Compound  Symmetry  Case  Theory  Remark  Result
C  Fd-3m  O on C's site at the coherent twin boundary on (111), charge 0  r²SCAN  -  Bader charge on O at the site closest to the fault plane -1.08 e; nearest-neighbor distance of O on the site nearest the fault plane 1.423 Å; Q_Bader(O), far from the fault -1.08 e; d_NN(O) far from the fault 1.421 Å; relaxation volume far from the fault 4.3 Å3
In-Ga-Zn oxide (amorphous, 2:1:3 metal atomic ratio)  -  Zn atom (bonded to 4 O; 3.79 Å from the defect) at an O vacancy holding one H (charge +1; as H on metal; the missing O was bonded to 1 In, 1 Ga and 2 Zn; nearest metals Zn at 1.8 Å, Zn at 1.9 Å, In at 2.2 Å, Ga at 2.3 Å and Zn at 3.4 Å)  r²SCAN  not checked against measurements; a learned potential made the glass; without the cell's charged background, about 0.2 eV higher per unit of positive charge; with the core hole its sign may differ  Zn 1s XPS binding energy shift (initial-state approximation) referenced to the mean of all Zn sites in the defect-free film 0.37 eV; ΔE_B(Zn 1s, initial state) with respect to the same site in the defect-free cell 0.11 eV
amorphous Ga-Zn mixed oxide with a molar Ga-to-Zn ratio of 1:2  -  Zn atom (neighbours O at 1.89, 1.90 and 1.99 Å; nearest metal Ga at 3.02 Å; 4.55 Å from the defect) at an O vacancy with one H 2.1 Å away (charge 0; as H on metal; the missing O was bonded to 1 Ga and 3 Zn; the metals nearest to the vacant site are Ga at 1.7 Å, Zn at 2.1 Å, Zn at 2.4 Å, Zn at 2.4 Å and Zn at 3.3 Å)  HSE06 on r²SCAN geometries  a learned potential made the glass; it may ionize in a larger cell; this form is never the stable one in HSE06  l = 0 component of the spin population in the atom's PAW augmentation sphere 0.006 electrons; p component of the local spin magnetization in the PAW sphere 0.002 electrons; spin-up minus spin-down d occupation in the atom's PAW sphere 0.000 electrons
Hf0.5Zr0.5O2 in the polar orthorhombic phase (space group Pca2_1, No. 29) with uncompensated V_O on 3.12% of O sites  -  coherent with the (111) plane of the polar phase at 0% biaxial strain, in its own most stable orientation, one SQS supercell (Hf16Zr16O62)  r²SCAN+rVV10  -  ECN(Hf) 6.7; mean bond length around Hf 2.133 Å; ECN(Zr) 6.4; mean bond length around Zr 2.140 Å; ECN(O) 3.4; mean bond length around O 2.135 Å
amorphous In-Ga oxide (In:Ga = 1:5)  -  O atom (neighbours Ga at 1.83 Å (which has 4 O), Ga at 1.95 Å (5 O), Ga at 2.00 Å (4 O), In at 2.62 Å (6 O)), defect-free, quenched sample 5, 1 eV broadening, energy scale calibrated to ZnO's measured peak  r²SCAN with a full core hole  not checked against measurements; a learned potential made the glass  O K-edge σ_abs at peak 1 of 3 1.21 Mb; O K-edge XANES peak height (absolute cross section, 2nd of 3 peaks) 0.66 Mb; O K-edge NEXAFS cross section at the 3rd of 3 maxima 0.58 Mb
an N vacancy near the interface of SiO2 on Si3N4 (model 2)  -  0.4 Å into the amorphous SiO2 from interface 2, at a site bonded to 3 Si  HSE06  one site in one model; the defect moves or rebonds away from this site  spin-only total magnetic moment of the supercell, charge state +1 0.00 μB; shortest Si-Si distance across the vacancy in charge state +1 2.87 Å
clean Si(100)-p(2×2) with buckled dimers  -  Cl atom (in Cl4Ta; bonded to Ta, and to Si of the surface) of reacted TaCl5 (split into Cl4Ta (on Si) and Cl (on Si)), coverage 0.85 × 10¹⁴ cm⁻²  r²SCAN ΔSCF on r²SCAN+rVV10 geometries  not checked against measurements; other products may be lower  Cl 2p3/2 core-electron binding-energy shift relative to molecular TaCl5 in the gas phase, Cl bound to Ta, mean over 5 atoms -1.32 eV; initial-state contribution to the Cl 2p3/2 core-level shift relative to Cl bonded to Ta in gaseous TaCl5, a mean over 5 such atoms 0.58 eV; final-state effect on the Cl 2p3/2 BE shift, referenced to Cl bonded to Ta in the gas-phase TaCl5 molecule (average of 5 such atoms) -1.90 eV
TiAl3  I4/mmm  Re migration by the vacancy mechanism, starting from Re on Al's site and a vacancy of Al, whose lowest pair has Re moved to Ti's site, rich limits set by the pure elements or spontaneous vacancies, ignoring other compounds  PBEsol on r²SCAN geometries  the same calculation in r2SCAN missed its lab check; diffusion in real samples may be far faster  Q with thermal equilibrium vacancies (Ti-rich limit) 2.75 eV; Q with thermal equilibrium vacancies (Al-rich limit) 3.29 eV
gas-phase dissociation VO(OEt)3⁻ → V(OEt)3⁻ + O  -  -  ωB97M-V//ωB97X-D3(BJ)  not checked against measurements  dissociation energy (T = 0 K) 6.58 eV
third transition state in the aqueous cleavage of the Si-O bond of Si(NH2)2(OH)-OSiH3 (a cluster model of silicon oxynitride) by HF with HCl  -  3 further explicit waters, etchant at 1 mol/L, its parts already together, associative path; at this point: 3 H transfers  ωB97M-V/SMD//B3LYP-D4  -  bond order (Wiberg) of the Si–O linkage to the departing fragment 0.69; intrinsic atomic orbital partial charge on the central silicon atom 1.86 e; IAO-derived partial atomic charge on the O being displaced -1.02 e
wurtzite GaN  P63mc  Be on Ga's site next to In on Ga's site, charge 0, spin 1/2, about C1 symmetry, nucleus: Ga with 4 N at 1.93 to 1.95 Å, 1.94 Å from the atom with the most spin  DD-PBE0 on HSE06 geometries  the isotropic part lacks core polarization  gallium-69 contact hyperfine constant -92.4 MHz; dipolar hyperfine coupling T(⁶⁹Ga) (A∥ = A_iso + 2T) -0.82 MHz
orthorhombic Si2 Zr1  Cmcm  Cd diffusion via vacancies, Si-site substitution with a V_Si partner, c < a < b setting  r²SCAN  -  net Bader charge of the Cd atom in the transition state -0.17 e; transition-state cadmium magnetic moment 0 μB; transition-state relaxation volume 5.3 Å3; d_min(Cd-Si) at the TS 2.66 Å; d_min(Cd-Zr) at the TS 2.90 Å
trigonal Al3 Pt2  P-3m1  unsupported nanowire of diameter 0.81 nm with its axis along [0001], made, 17 atoms/cell, cell formula Al10Pt7  r²SCAN  this method missed its lab check on elements' work functions  workfunction ϕ 4.54 eV
Q³ α-cristobalite SiO2(101) surface (4.9 SiOH nm⁻²)  -  band of the O-H stretch of OH bonded to Si (one mode per cell) at the reacting site after the step O-Ru(C5H5)* + H2O → O-Ru(OH)* + CpH (earlier: RuCp2 binds at O-H and loses Cp as CpH), cell area 1.6 nm²  PBEsol  the product may have lower forms  ⟨d⟩ of the stretching bonds 0.973 Å
zinc-blende BAs  -  H_i-Be_B, energetically preferred configuration in each charge state  r²SCAN  the pair may not be bound; not checked against measurements  trap level E_t − E_v (0/-2) 1.21 eV; shift per unit pressure of the (0/-2) defect level measured from the valence band edge, E_T − E_V 8 meV/GPa; pressure coefficient of the depth of the (0/-2) charge transition level below the conduction band edge -15 meV/GPa
surface reaction CH3CH* → CH3* + CH* on η2 CuAl(001) (Al/Cu termination, b < c < a setting)  -  -  optB88-vdW//rev-vdW-DF2  not checked against measurements  ΔE_rxn (species adsorbed separately) -0.02 eV